DFT (r2SCAN) gives an In atom (with a share of the trapped electrons; neighbours O at 2.07, 2.16, 2.23 and 2.24 Å; nearest metal In at 2.91 Å; 1.88 Å from the defect) at an O vacancy with one H 2.5 Å away (charge -1; as H on metal; the missing O was bonded to 4 In; the metals nearest to the vacant site are In at 1.6 Å, In at 1.9 Å, In at 2.4 Å, In at 2.6 Å and Zn at 3.6 Å) in amorphous ternary oxide containing indium and zinc in a mole ratio of 2 to 1 (remark: such values missed their lab check, which had only other elements; a learned potential made the glass; it may ionize in a larger cell; metals trap two of the electrons, and in HSE06 such forms are almost never as stable as charge +1) a C_Q(¹¹⁵In) of 191 MHz and an electric-field-gradient (EFG) asymmetry η of 0.77.